Computed values

Q: What does DFT (r2SCAN) give for a (11-20) slab of hexagonal sodium iron hydride NaFeH3 [P63/mmc, No. 194] (5.0 Å thick film)?
A: The average DOS within approximately ±0.2 eV of the Fermi level is 0.216 states/eV per atom, the degree of spin polarisation around EF is -47.21 % and the largest on-site spin moment is 1.990 μ_B.

Task: estimate the WC result for a (110) slab of B2 AgLa (15.9 Å thick film).
Answer: average DOS within approximately ±0.2 eV of the Fermi level 1.177 states/eV per atom

Task: estimate the hybrid DFT (HSE06) result for a (100) slab of orthorhombic rhodium silicide Rh2Si [Pnma, No. 62] (5.4 Å thick film).
Answer: average DOS within approximately ±0.2 eV of the Fermi level 0.335 states/eV per atom

Q: What does SG4 give for the (001) surface of Nb4O5 [P42/nmc] (4.8 Å film)?
A: The average DOS within approximately ±0.2 eV of the Fermi level is 0.558 states/eV per atom.